Within B3LYP-D4/C-PCM with 12 explicit outer waters, aqueous [SbF2(OH)2]⁻ (seesaw, singlet) is found to have a mean bond length from Sb to F of 2.160 Å, a mean bond length from Sb to hydroxide of 2.024 Å, a number of hydrogen bonds donated to the outer waters of 2 and a number of hydrogen bonds accepted from the outer waters of 6.